Task: estimate the r2SCAN with half a core hole result for an O atom (neighbours Ga at 1.89 Å (which has 4 O), Ga at 1.94 Å (4 O), Zn at 2.03 Å (4 O), Zn at 2.10 Å (5 O)) in low-density amorphous InGaZnO4 (5.24 g/cm³) (defect-free, quenched sample 2, 1 eV broadening, energy scale calibrated to ZnO's measured peak) (remark: not checked against measurements; a learned potential made the glass).
Answer: O K-edge absorption intensity at the top of peak 1 of 2 (as a cross section) 1.54 Mb and peak absorption cross section at the oxygen K edge (2nd peak out of 2) 0.52 Mb